the reaction Co(tmeda)Cl2* → Co(CH3N(CH2)CH2CH2N(CH3)CH3)Cl2* + H* on Si-terminated CoSi2(111) precovered with 8.1 Cl per nm², 1.49 nm² cell, tmeda: tetramethylethylenediamine
functional: harmonic transition-state theory on optB88-vdW//rev-vdW-DF2
remark: the same calculation in rev-vdW-DF2 missed its lab check on clean surfaces' barriers; the barrier may be far too high, as the path may not begin at the reactant's lowest pose; the surface itself rearranges; may be too fast, as any rise to the separated fragments isn't counted
log10(s_r) at 300 °C, with s_r the reactive sticking coefficient without blocking by the layer: -18.0

amorphous phase of In-Ga-Zn-O with 4:1:1 cation stoichiometry, In atom (bonded to 5 O; 3.96 Å from the defect) at interstitial H (charge -1; as a hydroxyl; nearest metals In at 2.5 Å, In at 2.7 Å, In at 2.8 Å, In at 3.2 Å and In at 3.3 Å)
functional: LAK on r2SCAN geometries
remark: such values missed their lab check, which had only other elements; a learned potential made the glass; metals trap two of the electrons, and in HSE06 such forms are almost never as stable as charge +1; includes a lasting rearrangement of the glass
quadrupole coupling constant C_Q of ¹¹⁵In: -307 MHz

gaseous SnF4(OMe2), name: (dimethyl ether)tetrafluorotin
functional: G0W0@ωB97X-D3(BJ)//ωB97X-D3(BJ)
remark: not checked against measurements
ionisation energy of occupied level 8, counted from the highest, degenerate levels grouped: 15.6 eV
ionisation energy of occupied level 9, counted from the highest, degenerate levels grouped: 15.8 eV
ionisation energy of occupied level 10, counted from the highest, degenerate levels grouped: 16.3 eV
ionisation energy of occupied level 11, counted from the highest, degenerate levels grouped: 18.0 eV
ionisation energy of occupied level 12, counted from the highest, degenerate levels grouped: 18.0 eV
ionisation energy of occupied level 13, counted from the highest, degenerate levels grouped: 18.1 eV

Ta_Ti-doped cubic SrTiO3 (Pm-3m) at 3.7% Ti-site occupancy (6.2×10^20 cm^-3), periodic array of neutral dopants, at the undoped r2SCAN lattice, no spin-orbit coupling
functional: LAK on r2SCAN geometries
remark: the same calculation in HSE06 missed its lab check; forms that distort the whole host were lower
calculated bandgap shift upon doping, measured between the host-like band edges: 0.078 eV

theta-aluminum(III) oxide, Hf_Al–Mg_Al complex, charge -1, spin 1/2, on the Al site with 6 O at a mean 1.93 Å and the Al site with 6 O at a mean 1.93 Å, about C1 symmetry, nucleus: Al with 4 O at 1.75 to 1.80 Å, 3.01 Å from the atom with the most spin
functional: DD-PBE0 on HSE06 geometries
remark: the isotropic part lacks core polarization
²⁷Al isotropic hyperfine coupling constant: 11.5 MHz
axial part b of the aluminum-27 hyperfine interaction (A∥ = A_iso + 2b): 5.85 MHz

amorphous SiO2 (OSiMe3: 2.1 nm⁻², OH: 2.1 nm⁻²), C atom (in C5H9N2, which has no bond to the surface; bonded to 3 H and N; C-N 1.45 Å) of reacted 1,3-dimethylimidazol-2-ylidene (turned into C5H9N2 (with H from the slab, with no bond to the surface)), coverage 0.69 per nm²
functional: HSE06 ΔSCF on r2SCAN+rVV10 geometries
remark: not checked against measurements; one small patch, and a learned potential made the glass; the surface is metastable, as it has a lower form; other products may be lower
core-level C 1s binding-energy shift (relative to C bonded to 3 H and N in gaseous IMe): 0.62 eV

niobium disilicide (NbSi2) (P6_222, hexagonal), C40 structure, in shear on (0001) along [01-10], other stresses relaxed
functional: r²SCAN
elastic strain energy per atom at a shear strain of 19.7%: 231.3 meV per atom
elastic strain energy per atom at a shear strain of 20.4%: 245.2 meV per atom
elastic strain energy per atom at a shear strain of 21%: 257.5 meV per atom
elastic strain energy per atom at a shear strain of 21.4%: 264.7 meV per atom
elastic strain energy per atom at a shear strain of 21.9%: 272.5 meV per atom
elastic strain energy per atom at a shear strain of 22.8%: 285.8 meV per atom

fluorinated monoclinic HfO2(-111), with 18.3 F per nm², reaction Hf(NMe2)* + F* + HNMe2(g) → Hf(NMe2)2* + HF(g) at a top Hf atom (originally bonded to 6 F; already out on the surface, 6.3 Å from its lattice site), in a rebuilt form of the surface, 1.31 nm² cell
functional: rev-vdW-DF2//r2SCAN+rVV10
remark: not checked against measurements; includes a rearrangement of the surface; the surface has many rebuilt forms, and lower ones may exist; the surface is metastable, as it has a lower form
energy change on ligand uptake: 0.98 eV

amorphous In-Ga-Zn oxide (In:Ga:Zn = 2:3:1), O atom (bonded to 2 Ga and 1 Zn; 3.28 Å from the defect) at an O vacancy (charge 0; the missing O was bonded to 2 In and 1 Ga; nearest metals Ga at 1.5 Å, In at 1.7 Å, In at 2.5 Å, Ga at 2.8 Å and Zn at 3.1 Å)
functional: r²SCAN
remark: not checked against measurements; a learned potential made the glass; with the core hole its sign may differ
initial-state O 1s core-level shift (CLS) from the mean O binding energy in the defect-free film: 0.08 eV
initial-state ΔBE(O 1s) vs. the same atom without the defect: 0.04 eV

Ga2O3 in the amorphous state, reaction Ga-O + H2 → Ga-H + H-O of one molecule with one Ga-O bond, at one 1.84 Å bond picked as typical, with the attacked Ga bonded to 5 O, and the leaving O to 3 Ga at angles of 99° and 129° to the bond
functional: PBE0-D3(BJ) on r2SCAN+rVV10 geometries
remark: barely checked against measurements; a learned potential made the glass; other bonds change too; probably about 0.2 eV too low, to judge by coupled cluster on molecules; the search is unsure in glasses with a metal; reducing the cations instead may be far more favourable; the attacked bond doesn't fully break
ΔE‡ (relative to the separated gas molecule and glass): 2.13 eV
transition-state energy above the molecule's lowest state beside the bond: 2.12 eV

TaI5* dissociation into TaI4* and I* on Si-terminated TaSi2(10-12) with 17.7 preadsorbed Ta atoms per nm², 1.53 nm² cell
functional: rev-vdW-DF2
remark: this method missed its lab check on clean surfaces' barriers; the layer has a lower arrangement that the search missed; the surface itself rearranges; the clean surface was searched harder than the layer; only an estimate, as no saddle converged; a reactant or product has no intact minimum; the clean surface's value is doubtful
transition-state destabilisation relative to the clean surface, both energies referenced to the gas (positive = less stable): -5.26 eV

amorphous phase of In-Ga-Zn-O with 5:1:6 cation stoichiometry, Zn atom (neighbours O at 1.97, 2.01 and 2.01 Å; H at 1.66 Å; nearest metal Zn at 2.85 Å; 1.66 Å from the defect) at an O vacancy holding two H (charge 0; as two H on metals; the missing O was bonded to 4 Zn; nearest metals Zn at 1.9 Å, Zn at 1.9 Å, Zn at 1.9 Å, Zn at 2.2 Å and Ga at 3.5 Å)
functional: LAK ΔSCF on r2SCAN geometries
remark: not checked against measurements; a learned potential made the glass
XPS chemical shift ΔE_b of the Zn 2p level relative to its mean in the defect-free film: 0.37 eV

zinc blende Al0.75Sc0.25N with C on 2.08% of the anion sites and O on 2.08% of the anion sites, stress-free, one quasi-random Al36Sc12CN46O cell
functional: HSE06 on r2SCAN+rVV10 geometries
remark: not checked against measurements
VBO vs. wurtzite phase, anion-site alignment: -0.16 eV
LUMO level relative to the wurtzite phase's LUMO, aligned at the anions: -0.78 eV

Hf(NEtMe)4 adsorbed on hydroxylated monoclinic HfO2(-111), with 2.3 terminal OH, 2.3 bridging OH and 2.3 H2O per nm², coverage 0.76 per nm², reacted: HfC12H33N4 (with H from the surface, on Hf and O)
functional: r2SCAN+rVV10
remark: not checked against measurements; other products may be lower
reaction energy for chemisorption from the gas, with reaction at the surface (negative = exothermic): -2.60 eV

fluorinated hexagonal (wurtzite) ZnO(10-10) with a surface F density of 11.9 nm⁻², C atom (bonded to H and 2 C; one of 5 alike) of intact adsorbed aniline, coverage 0.75 per nm²
functional: r2SCAN+rVV10
remark: the surface is metastable, as it has a lower form; a bond of the surface opens
length of the C–H bond: 1.08 Å
C-C bond distance: 1.39 Å
Δz above the uppermost heavy atom of the adsorbate-free surface: 1.7 Å

W self-diffusion along the coincidence interface of W(110) with Al-terminated α-Al2O3(0001), matched at 11:4 surface cells, rotated by 7.1°, Al2O3 strained by 3% and -3.4%
functional: RPBE
remark: the same calculation in r2SCAN missed its lab check; an idealized interface; the cell's two interfaces act on each other across the thin layer
energy of formation of a W vacancy: 1.09 eV